DFT results

| crystal | space group | case | theory | remark | result |
|---|---|---|---|---|---|
| TaW2MoSe8 | Cm | neutral vacancy on the tungsten sublattice (site 2 of 2), 24-atom host supercell, chemical potentials taken from the elemental phases | HSE06+D3(BJ) | doubtful: it includes the strain energy of another functional's geometry | defect formation energy 4.18 eV |
| Mg2AgAlS4 | I-42m | - | MACE-MPA-0 (machine-learned potential) | - | volume 22.4 Å³/atom |